{"compound": "SnTe", "space_group": "P63/mmc", "method": "PET-MAD-S 1.6 (machine-learned potential)", "total energy with respect to the I4/mmm structure [meV per atom]": 25.46}
{"compound": "CaC2-II", "space_group": "C2/c", "method": "r²SCAN", "remark": "doubtful: it includes the strain energy of another functional's geometry", "total energy with respect to the I4/mmm structure [meV per atom]": -3.55}
{"compound": "BaO2", "space_group": "I41/amd", "method": "PBEsol", "total energy with respect to the I4/mmm structure [meV per atom]": 1006}
{"compound": "gallium(II) selenide (GaSe)", "space_group": "F-43m", "method": "PET-OMat-S (machine-learned potential)", "total energy with respect to the I4/mmm structure [meV per atom]": 138.2}
{"compound": "Ti2Ag3", "space_group": "P4/nmm", "method": "revTPSS", "remark": "doubtful: it includes the strain energy of another functional's geometry", "total energy with respect to the I4/mmm structure [meV per atom]": -82.00}
{"compound": "TiNi3", "space_group": "P2_1/m", "method": "OFR2", "remark": "doubtful: it includes the strain energy of another functional's geometry", "total energy with respect to the I4/mmm structure [meV per atom]": 0.85}
{"compound": "Ag2Cu5", "space_group": "I4/mmm", "system": "Immm starting geometry", "method": "BEEF-vdW", "remark": "doubtful: it includes the strain energy of another functional's geometry", "total energy with respect to the I4/mmm structure [meV per atom]": 0.64}
{"compound": "MgIrLi2", "space_group": "P4/mmm", "method": "r²SCAN", "total energy with respect to the I4/mmm structure [meV per atom]": 25.36}
{"compound": "Li4Zn3", "space_group": "R-3m", "system": "started as R-3m", "method": "PET-OMAD-S (machine-learned potential)", "total energy with respect to the I4/mmm structure [meV per atom]": -31.69}